Within HSE06, CoTi(PO4)2 (P-1) is found to have an electronic permittivity of 3.39, a refractive index of 1.84, a birefringence of 0.042, a reflectance below the gap of 0.088 and an electronic polarisability of 14.8 Å³ per formula unit.
N-type carriers in CuPS3 (No. 136) was studied in r²SCAN+SOC (remark: The undoped crystal's own electrons and holes change the coefficient by 10 μV/K or more up to 10¹⁸ per cm³ at 900 K, and the second set's often at heavier doping and lower temperature too. Those values hang on the gap, and on giving electrons and holes the same relaxation time. r2SCAN usually makes a gap too narrow. HSE06 gives these bands a gap of 2.23 eV), where its highest power factor over relaxation time (300 K) equals 8.1 ×10¹⁰ W/(m K² s), its highest power factor over relaxation time (600 K) equals 14 ×10¹⁰ W/(m K² s) and its highest power factor over relaxation time (900 K) equals 14 ×10¹⁰ W/(m K² s).
Within r²SCAN+U, γ-Ti3O5 (C2/c) (remark: has imaginary modes; may be too low, without LO-TO splitting) is found to have a highest phonon frequency of 743 cm-1.
Hole-type charge carriers in lapieite (NiCuSbS3) was studied in r²SCAN+SOC (remark: The undoped crystal's own electrons and holes change the coefficient by 10 μV/K or more up to 10¹⁹ per cm³ at 600 K and up to 10²⁰ at 900 K, and the second set's often at heavier doping and lower temperature too. Those values hang on the gap, and on giving electrons and holes the same relaxation time. r2SCAN usually makes a gap too narrow. HSE06 gives these bands a gap of 1.39 eV), where its Seebeck coefficient at 300 K (doping 1e+18 per cm³) equals 593 μV/K, its Seebeck coefficient at 300 K (doping 1e+19 per cm³) equals 396 μV/K, its Seebeck coefficient at 300 K (doping 1e+20 per cm³) equals 212 μV/K and its Seebeck coefficient at 300 K (doping 1e+21 per cm³) equals 84 μV/K.